Calculated properties

Q: What does PBE+D3(BJ) give for In8Te2Se5S (space group #6)?
A: The mean spacing of the layers is 8.431 Å.

Q: What does r2SCAN+D3(BJ) give for TaWS4 (space group Pm)?
A: The mean spacing of the layers is 6.060 Å.

Q: What does PBE+D3(BJ) give for In6TeSe2S3 (space group Cm)?
A: The mean spacing of the layers is 8.278 Å.

Task: estimate the PBE+D3(BJ) result for HfTaSe2Te2 (space group #6).
Answer: mean spacing of the layers 6.374 Å